Simulation summary

According to r2SCAN+rVV10, octafluorocyclobutane adsorbed on Si(111), with one CH3 on each top Si atom (molecular adsorption, coverage 0.87 nm⁻²) has a shortest non-bonded adsorbate F to surface H distance of 2.65 Å.